DFT results

Task: estimate the r2SCAN+rVV10 result for the reaction Ru(tmm)(CO)3 → Ru(tmm)(CO)2* + CO (Ru(tmm)(CO)3 = tricarbonyl(trimethylenemethane)ruthenium) at a full inhibitor layer of (dimethylamino)dimethyl(3,3,3-trifluoropropyl)silane (bound by SiMe2(C2H4CF3)(NMe2) + H* → SiC5H10F3* + C2H7N; 0.7 per nm²) on methylated amorphous SiO2 (a model of SiOCH), with 2.8 Si-CH3 and 1.4 OH per nm² (1.45 nm² cell) (remark: one patch of a glass that a learned potential made; the slab may have a lower form).
Answer: Bader charge of the reacting O atom at the transition state -1.67 e, Bader charge of the reacting Ru atom at the transition state 0.85 e and Bader charge of the reacting C atom at the transition state 1.17 e